[r2SCAN meta-GGA] Y6GaP2S3 (C2/m, #12) (remark: metallic, and in good metals electrons carry most of the heat): bulk over shear modulus = 1.51, longitudinal sound speed = 5.83 km/s, transverse sound speed = 3.46 km/s, mean sound speed = 3.83 km/s, Debye temperature = 403 K, minimum lattice thermal conductivity = 0.89 W/(m K)
[HSE06 hybrid DFT] CsHgAsO4 (P-1, #2): calculated least direct gap = 3.66 eV, calculated band gap with spin-orbit coupling = 3.48 eV, calculated least direct gap with spin-orbit coupling = 3.64 eV
[r²SCAN+U] MnFeO(BO3) (Pnma, #62): bulk modulus = 151 GPa
[r2SCAN meta-GGA] LaY2Ir7Cu2 (R-3m, #166): reflectance (450 nm) = 57 %, reflectance (550 nm) = 62 %, reflectance (633 nm) = 68 %, reflectance (650 nm) = 69 %
[HSE06 hybrid DFT] CuMn5(PO4)6 (P1, #1): calculated least direct gap = 0.95 eV
[r2SCAN meta-GGA] Y3RuGa (Fmmm, #69): reflectance (450 nm) = 50 %, reflectance (550 nm) = 52 %, reflectance (633 nm) = 53 %, reflectance (650 nm) = 53 %
[HSE06 hybrid DFT] Tl2MnAuBr6 (P1): calculated least direct gap = 0.78 eV, calculated band gap with spin-orbit coupling = 0.55 eV
[r²SCAN+rVV10] antiperovskite La3InN: colour CIELAB (L*) = 77, colour CIELAB (a*) = 6, colour CIELAB (b*) = 1, colour CIELAB (C*) = 6
[r2SCAN meta-GGA] SrCuGe (P-6m2, #187): nearest neighbours (Cu–Ge) = 2.41 Å, nearest neighbours (Sr–Cu) = 3.34 Å
[r2SCAN meta-GGA] Ca3Pd2As4 (C2/m, #12): mean Bader basin volume (Ca) = 14.0 Å³, mean Bader basin volume (Pd) = 24.1 Å³, mean Bader basin volume (As) = 26.1 Å³
[r²SCAN+U] Ba3CrNb2O9 (P-3m1): formation energy = -3.13 eV per atom
[r2SCAN meta-GGA] Ti6Pb2O (P-3m1, #164): field gradient Vzz (O) = -0.51 ×10²¹ V/m², field gradient's asymmetry (O) = 0.26, quadrupole coupling size (O) = 0.317 MHz, highest NQR line (O) = 0.094 MHz